DFT results

With HSE06 on r2SCAN geometries, we obtain for an O vacancy (charge +1; the missing O was bonded to 3 In; nearest metals In at 2.0 Å, In at 2.0 Å, In at 2.4 Å, Ga at 3.2 Å and In at 3.5 Å) in a-In-Ga-O (cation ratio In:Ga = 1:1) (remark: not checked against measurements; a learned potential made the glass; this form is never the stable one in HSE06) a standard deviation of the whole ESR pattern from In, Ga and H hyperfine splittings of 260.0 mT, a standard deviation of the whole ESR pattern from In, Ga and H hyperfine splittings (without the nucleus that adds most) of 153.8 mT and a participation ratio of the spin (as a share of a cell of about 180 atoms) of 0.056. Calculations on the carbon–cesium neutral-atom pair in isolation (ΔE = E_pair − ΣE_atom, lowest electronic state identified) with scalar-relativistic PBE0 (remark: not checked against measurements) yield an interaction energy (0.15 Å apart) of 10716.8 eV, an interaction energy (0.2 Å apart) of 6189.3 eV, an interaction energy (0.25 Å apart) of 3831.4 eV, an interaction energy (0.3 Å apart) of 2526.0 eV, an interaction energy (0.35 Å apart) of 1761.6 eV and an interaction energy (0.4 Å apart) of 1277.8 eV. With a collision-limit estimate on ωB97M-V//PBE0-D3(BJ), we obtain for the gas-phase reaction [GaH2(NMe2)]2 → 2 GaH2(NMe2) (remark: not checked against measurements) a log10 of an upper bound on the high-pressure rate constant in s⁻¹ (200 °C) of -1.3, a log10 of an upper bound on the high-pressure rate constant in s⁻¹ (300 °C) of 2.3 and a log10 of an upper bound on the high-pressure rate constant in s⁻¹ (400 °C) of 4.8. With r2SCAN ΔSCF, we obtain for the metal atom (of those within 4 Å) whose 1s level changes most at an O vacancy (charge +2) in In-Ga-Zn oxide (amorphous, 1:3:2 metal atomic ratio) (remark: not checked against measurements; a learned potential made the glass; some sites include a lasting rearrangement of the glass) a scatter (1σ) of the core-level Ga 2p binding-energy shift (over 7 sites where that is Ga) of 0.14 eV. Calculations on the gas-phase ion-pair formation e⁻ + GeH3(NHMe) → GeH3⁻ + NHMe⁺ (rearranged) + e⁻ with r2SCAN-D4//ωB97X-D3(BJ) (remark: not checked against measurements) yield a thermochemical threshold energy at 0 K of 7.60 eV. With transition-state theory on r2SCAN+rVV10, we obtain for the reaction MoO2Cl2 → MoO2Cl* + Cl* at a full inhibitor layer of 1,2,4-triazole (bound by triazole → C2H3N3*; 2.6 per nm²), less one molecule per cell, on Mo(110) (clean surface) (1.54 nm² surface unit cell, gas-phase pressure of 10 Pa) (remark: not checked against measurements; an upper limit; with estimated vibrations) a log10 of the net rate per site in s⁻¹, ignoring competing reactions (250 °C) of 4.2, a log10 of the net rate per site in s⁻¹, ignoring competing reactions (400 °C) of 4.2 and a log10 of the net rate per site in s⁻¹, ignoring competing reactions (550 °C) of 4.1. Calculations on the etch step (*N)2(*NH)Ti(NH2) + HF(g) + H2O(g) → (*N)2(*NH)TiF + H2O(g) + NH3(g) (HF replacing NH2, with H2O as the proton's relay; Ti in place of the reacting Si atom) on (0001)-oriented β-Si3N4 covered by NH2 and NH species at respective areal densities of 6.0 and 6.0 per nm² (supercell cross-section 1.50 nm²) with HSE06-D3(BJ)//r2SCAN+rVV10 with a ωB97M-V cluster correction (remark: r2SCAN+rVV10 missed its lab check on barriers) yield an activation barrier (from the adsorbed state) of 0.19 eV, a transition-state energy (relative to the separated reactants) of -0.98 eV, a reverse barrier (from an intermediate) of 1.04 eV and an overall barrier (largest rise from any state to a later one, desorption included) of 0.75 eV. With r2SCAN+SOC + Boltzmann transport with a constant relaxation time, we obtain for ZnSrSi (#194) (r²SCAN geometry) (remark: the same calculation in r2SCAN missed its lab check on Hall coefficients for a constant mean free path; the mean Hall coefficient's sign depends on the scattering that is assumed; may not be converged; so anisotropic that a polycrystal's value can lie far from the mean) an ordinary weak-field Hall coefficient at 295 K (negative if electron-like) (field along a) of 29.6 ×10⁻¹⁰ m³/C, an ordinary weak-field Hall coefficient at 295 K (negative if electron-like) (field along c) of 87.1 ×10⁻¹⁰ m³/C and an ordinary weak-field Hall coefficient at 295 K (negative if electron-like) (averaged over directions) of 48.7 ×10⁻¹⁰ m³/C. With B3LYP-D4/C-PCM, we obtain for the first transition state in the aqueous oxidation of the Si-Ge bond of Si(GeH3)3-GeH3 (a cluster model of SiGe) by H2O2 (3 further explicit waters, etchant at 1 mol/L, multistep oxidation; at this point: Si-O forms and 2 H transfers) a Si-Ge distance (bond to the leaving group) of 2.396 Å, a magnitude of the imaginary frequency of 425 cm-1, a Si-O distance (forming bond) of 2.029 Å and an angle between the forming bond and the bond to the leaving group of 90 degrees. With r2SCAN-D4//ωB97X-D3(BJ), we obtain for the gas-phase ion-pair formation e⁻ + MoCl2(PMe3)2 → MoCl(PMe3)2⁺ + Cl⁻ + e⁻ (remark: not checked against measurements; a ground state's spin is unsure) a thermochemical threshold energy at 0 K of 6.12 eV. With r2SCAN+rVV10, we obtain for one H2O molecule in amorphous fluorinated silicon oxide (SiOF) with 7 at.% fluorine (simulation cell Si36F8O68) (one amorphous cell, at its Si7O7 ring bottleneck, nearest atom 2.08 Å from the center in the gas-free matrix, minimum penetrant–matrix distance H–O 2.17 Å) (remark: not checked against measurements; the glass is a bond-switching model; one of the path's saddles is unconfirmed, so the barrier may be too low) a barrier to permeation (highest point of the easiest path through the glass, relative to the free gas) of 0.00 eV, a barrier to diffusion (highest point of the easiest path through the glass, relative to the lowest site) of 0.57 eV and a zero-point correction to the barrier to permeation of 0.09 eV. Calculations on polar orthorhombic ZrO2 (space group Pca2_1) with 6.25% of the cations replaced by In and 6.25% by Ta (zero stress, single Zr28In2Ta2O64 SQS, single domain, axis 1 ∥ long axis, axis 3 ∥ P (fluorite reference)) with LDA (remark: not checked against measurements) yield an elastic constant C44 of 85 GPa, an elastic constant C55 of 89 GPa and an elastic constant C66 of 126 GPa. Calculations on F(ads) on W(110) with rev-vdW-DF2 yield a zero-point energy change on adsorption of 0.04 eV, a net Bader charge on the adsorbate of -0.71 e, a work function change on adsorption (one adsorbate per 1.14 nm²) of 0.06 eV and a highest harmonic wavenumber of the adsorbate of 398 cm-1. With RPBE//rev-vdW-DF2, we obtain for AlH(1,1,1,5,5,5-hexafluoro-2,4-pentanedionate) on the Ru(0001) surface (hfac: hexafluoroacetylacetonate) (remark: the same calculation in rev-vdW-DF2 missed its lab check) a formation energy (against Al(s), H2O(g), CH4(g), HF(g) and H2(g)) of 9.45 eV. Calculations on tetragonal (P42/nmc) ZrO2 with uncompensated vacancies on 4.69% of the O sites (stress-free, Zr32O61 cell) with HSE06 (remark: not checked against measurements) yield a mean optical permittivity of 5.38. With r2SCAN, we obtain for an O atom (bonded to 3 Ga; 2.28 Å from the defect) at an O vacancy holding one H (charge -1; as H on metal; the missing O was bonded to 3 Ga; nearest metals Ga at 1.7 Å, Ga at 1.8 Å, Ga at 2.5 Å, Ga at 3.0 Å and Ga at 3.7 Å) in amorphous Ga2O3 (remark: such values missed their lab check; a learned potential made the glass; metals trap two of the electrons, and in HSE06 such forms are almost never as stable as charge +1) a quadrupole coupling C_Q of ¹⁷O of 5.30 MHz and a field-gradient asymmetry η of 0.83. With r2SCAN, we obtain for the Ru-F complex (substitutional Ru and off-center substitutional F on two Al sites) in Al (aluminum) (#225) (108-site supercell, pair separation 3.42 Å, lattice-site separation 2.82 Å, 1 common host neighbor, F coordinated by 3 Al) a shortest F-Al distance of 1.93 Å and a displacement of F off the lattice site of 1.54 Å. Calculations on the gas-phase dissociation PF2Cl → PF2 + Cl with B2GP-PLYP-D3(BJ)//ωB97X-D3(BJ) (remark: not checked against measurements) yield a bond dissociation energy at 0 K of 3.58 eV. Calculations on IrTiSi (#62) (relaxed using the r2SCAN functional, b the shortest axis and c the longest) with LAK yield a ballistic conductance per area (across the (111) plane) of 0.417 ×10¹⁵ S/m². Calculations on aqueous SiH(OH)-SiH2 in the ring SiH(OH)(SiH2)3 (before the bond indicated by the dash is attacked) with B3LYP-D4/C-PCM yield a Si-Si distance (bond to the leaving group) of 2.368 Å. With DLPNO-CCSD(T)/CBS//B3LYP-D4 plus ωB97M-V/SMD solvation with no outer waters, we obtain for [Pd(H2O)4]²⁺ + Cl⁻ = [PdCl(H2O)3]⁺ + H2O in aqueous solution (remark: the same calculation in ωB97M-V/SMD missed its lab check; the method's mean absolute error on like measurements is 9.5 log units) a log10 of the binding constant at 25 °C of 19.5. With r2SCAN+SOC, we obtain for SnNi3 (#59) (r2SCAN cell and atomic positions, with b > c > a) a product ρλ of resistivity and mean free path (constant mean free path, along a) of 8.92 ×10⁻¹⁶ Ω m², a product ρλ of resistivity and mean free path (constant mean free path, along b) of 13.1 ×10⁻¹⁶ Ω m², a product ρλ of resistivity and mean free path (constant mean free path, along c) of 9.63 ×10⁻¹⁶ Ω m² and a product ρλ of resistivity and mean free path (constant mean free path, from the conductivity's mean over directions) of 10.3 ×10⁻¹⁶ Ω m². Calculations on the etch step *ZrF5 + HCl(g) → *ZrF5-Cl + H (on 1 O) (HCl splitting its H-Cl bond) on fluorinated monoclinic ZrO2(-111), with 18.0 F per nm² (1.33 nm² cell) with r2SCAN+rVV10 (remark: the surface is metastable, as it has a lower form) yield a highest occupied level of the slab (before the step, relative to vacuum) of -9.62 eV, a lowest unoccupied level of the slab (before the step, relative to vacuum) of -4.91 eV and a change in the cell's outward dipole (at the transition state, from the surface before the step) of -0.10 e Å. With harmonic transition-state theory on RPBE//rev-vdW-DF2, we obtain for the reaction cod* → cyclo[CCH2CH2CHCHCH2CH2CH]* + H* on Rh(211) (cod: 1,5-cyclooctadiene) a log10 of the forward rate constant in s⁻¹ (200 °C) of 6.9, a log10 of the forward rate constant in s⁻¹ (300 °C) of 7.8, a log10 of the forward rate constant in s⁻¹ (400 °C) of 8.5, a log10 of the backward rate constant in s⁻¹ (300 °C, per site at unit coverages) of 6.6 and a log10 of the reaction probability per collision from the gas (300 °C) of -2.2.